Simulation summary

formula	space group	functional	calculated energy gap [eV]
PbLu2O4	Cmcm	an optimally tuned hybrid with spin-orbit coupling	3.69
ZrBrCl	P21/m	HSEsol	0.87
MoAlCl6	#12	r2SCAN+rVV10	2.48
Na4La2C5O15	#36	HSE06	6.67